{"formula": "W3MoS8", "case": "ultrathin sheet", "xc": "HSE06@PBE", "E_vac − E_CBM [eV]": 3.5}
{"formula": "TiSiC2", "sg": "R3m", "xc": "DFT (PBEsol)", "remark": "doubtful: it includes the strain energy of another functional's geometry", "formation energy [eV per atom]": -0.1}
{"formula": "ScLuSe3", "sg": "R-3c", "xc": "DFT (PBE)", "atomic volume [Å³/atom]": 27}
{"formula": "ScBN2", "sg": "Cmm2", "case": "on the lattice of AlBN2", "xc": "optB88-vdW", "DOS near E_F (about ±0.2 eV) [states/eV per atom]": 0.198, "mean Fermi speed [10⁵ m/s]": 5.081}